Calculated properties

crystal  system  method  remark  ¹¹⁵In quadrupolar coupling constant C_Q [MHz]  electric-field-gradient (EFG) asymmetry η
amorphous InGaZnO4 (cooled at 3 K/ps)  In atom (bonded to 5 O; 3.94 Å from the defect) at an O vacancy holding one H (charge -1; as H on metal; the missing O was bonded to 2 In, 1 Ga and 1 Zn; nearest metals In at 1.3 Å, In at 2.1 Å, Ga at 2.3 Å, Zn at 2.7 Å and Ga at 3.4 Å)  r2SCAN  such values missed their lab check, which had only other elements; a learned potential made the glass; metals trap two of the electrons, and in HSE06 such forms are almost never as stable as charge +1  168  0.80